Calculated properties

a (110)-oriented AsPd₅ surface [C2/m, no. 12] (terminated by Pd over Pd, As, Pd, Pd and Pd) was studied in r²SCAN, where its tensile surface stress τ averaged over in-plane directions equals 2.0 N/m.

Within r²SCAN, the (101) surface of CuAuAl4 [P4/mmm] (ending in Al over Al and CuAu) is found to have a tensile surface stress τ averaged over in-plane directions of 0.5 N/m.